Fe(100) contact to NaF(100) by r2SCAN+rVV10 with HSE06 band edges (remark: this method failed a lab check: a barrier's change between two metals on one substrate) => electron barrier 2.69 eV, hole barrier 6.14 eV
La2Y2O5(O2) in C2/m by r²SCAN => density 5.91 g/cm³, energy above competing phases 47 meV/atom, cohesive energy 6.70 eV/atom
ZnSiTeO6 in No. 149 by r²SCAN => volume 10.2 Å³/atom
V(110) on Sc2O3(110) (bixbyite structure) by r2SCAN+rVV10 with HSE06 band edges => electron barrier 1.40 eV